Calculated properties

| Crystal | Space group | Theory | Result |
|---|---|---|---|
| VN | I41md | r2SCAN meta-GGA | C11 835 GPa; C12 139 GPa; C13 145 GPa; C33 699 GPa; C44 258 GPa; C66 299 GPa |
| Ca2GeSe3 | Immm | r²SCAN+rVV10 | C44 25.1 GPa; C55 59.9 GPa; C66 25.1 GPa |
| CuMg(SeO4)2 | P21/c, #14 | r2SCAN meta-GGA | C44 46.2 GPa; C55 43.0 GPa; C66 37.9 GPa; C15 -20.0 GPa; C25 -5.2 GPa; C35 -20.2 GPa |
| Mn(VO)2(PO4)2 | P21/c | r²SCAN+U | C46 -3.9 GPa |
| Y2Ru2CP2 | C2/m, #12 | r2SCAN meta-GGA | C46 -11.3 GPa |
| C7H4OCl2 | P21, #4 | r²SCAN+rVV10 | C11 16.5 GPa; C12 7.7 GPa; C13 7.6 GPa; C22 32.2 GPa; C23 14.1 GPa; C33 17.2 GPa |
| BaCaTe2 | C2/m, #12 | r²SCAN+rVV10 | C46 -8.4 GPa |
| Zr3Au2Ga4 | C2/m, #12 | r2SCAN meta-GGA | C46 -0.7 GPa |
| SrAlP | Pnma, #62 | r2SCAN meta-GGA | C11 105 GPa; C12 22.4 GPa; C13 35.4 GPa; C22 105 GPa; C23 36.3 GPa; C33 105 GPa |
| Mg2CoRuAs2 | Ibam, #72 | r2SCAN meta-GGA | C11 202 GPa; C12 72.3 GPa; C13 60.2 GPa; C22 184 GPa; C23 64.1 GPa; C33 193 GPa |
| C8H5LiO4 | P21/c | r²SCAN+rVV10 | C44 15.4 GPa; C55 13.3 GPa; C66 23.8 GPa; C15 12.4 GPa; C25 5.3 GPa; C35 6.2 GPa |
| UO2F2 | R-3m | r²SCAN+rVV10 | C11 187 GPa; C12 101 GPa; C13 7.8 GPa; C33 17.8 GPa; C44 15.4 GPa; C14 6.0 GPa |
| La3Al2Ge4 | C2/m, #12 | r2SCAN meta-GGA | C46 21.5 GPa |
| Sr3Ni2Zn4 | C2/m, #12 | r2SCAN meta-GGA | C44 16.4 GPa; C55 16.8 GPa; C66 19.5 GPa; C15 -1.6 GPa; C25 -6.2 GPa; C35 -1.6 GPa |
| YWB3 | P21/m, #11 | r2SCAN meta-GGA | C44 195 GPa; C55 154 GPa; C66 173 GPa; C15 -13.8 GPa; C25 1.1 GPa; C35 39.3 GPa |
| Ni3Cu2Al2 | C2/m | r2SCAN meta-GGA | C11 275 GPa; C12 159 GPa; C13 100 GPa; C22 220 GPa; C23 134 GPa; C33 266 GPa |